| Compound | Space group | Theory | Atomic volume [Å3/atom] |
|---|---|---|---|
| AcSc(BO3)2 | R-3 | r2SCAN | 12.3 |
| Hf2FeGe | P2_1/m | r2SCAN | 17.5 |
| VGe2 (vanadium digermanide) | I4/mmm | r2SCAN | 14.5 |
| La4Se5S | Immm | r2SCAN+rVV10 | 31.1 |
| Ba2ZrSe4 | I4/mmm | r2SCAN+rVV10 | 31.2 |
| Li2Ba4Cd3P6 | Cmcm | r2SCAN+rVV10 | 24.8 |
| TaNb2Fe8Al | P3m1 | r2SCAN | 13.3 |
| Ti4CoNi | F-43m | r2SCAN | 14.7 |
| La4P3Se | Cmmm | r2SCAN+rVV10 | 27.7 |
| Y4CO3 | P2/c | r2SCAN | 14.5 |
| Y2GeSi | Amm2 | r2SCAN | 22.2 |
| Sr5Ag2Sn | I4/mcm | r2SCAN | 36.2 |
| NaIrPbH6 | F-43m | r2SCAN | 11.4 |
| HfMn2Ni9 | P4/mmm | r2SCAN | 11.7 |
| Ba7In13 | P-3m1 | r2SCAN | 32.4 |
| Li2Ba2TeO6 | R-3m | r2SCAN | 13.6 |
| Sc2Zn5In | Cmcm | r2SCAN | 17.8 |
| FeCoSn4 | I422 | r2SCAN | 19.0 |
| Hf4CuInN2 | P-6m2 | r2SCAN | 15.8 |
| In2Sn | C2/m | r2SCAN | 27.3 |
| Ca2ZnBi2 | P2_1/c | r2SCAN+rVV10 | 29.3 |
| CoP2O7 | P2_1/c | r2SCAN+U | 11.4 |
| Hf2MoCo | P4/mmm | r2SCAN | 16.9 |
| Ce3PdPt2Sn3 | P-62m | r2SCAN | 23.3 |
| C12H13N3O3 | P-1 | r2SCAN+rVV10 | 8.8 |
| C7H8O9PbS | P-1 | r2SCAN+rVV10 | 9.8 |
| Ta3Pt2N | P4_132 | r2SCAN | 14.3 |
| Y6PtCu5 | Cmmm | r2SCAN | 20.8 |
| Ni4Cu7Zn | P-1 | r2SCAN | 11.2 |
| Rb3Pm2TmTe6 | C2/m | r2SCAN+rVV10 | 37.5 |
| Co6OF11 | P1 | r2SCAN+U | 11.5 |
| AuAl5Te8 | P-42m | r2SCAN+rVV10 | 30.7 |